First-principles data

Q: What does PBEsol, with HSE06's band energies give for MgSr₂O₂Cl₂ (I4/mmm, no. 139) (carriers: both)?
A: The electron mobility μ_e along the most favorable axis, from full electron–phonon matrix elements is 43 cm2/V·s, the in-plane (basal) mobility of electrons in a uniaxial crystal is 43 cm2/V·s, the electron mobility along the c axis of a tetragonal, trigonal or hexagonal crystal is 30 cm2/V·s, the electron weighted mobility μ_w (mobility × DOS mass^(3/2)) is 14 cm2/V·s, the electron momentum scattering time is 11 fs and the acoustic-phonon resistivity share ρ_ac/ρ for electrons (nearest 5%) is 0.0 %.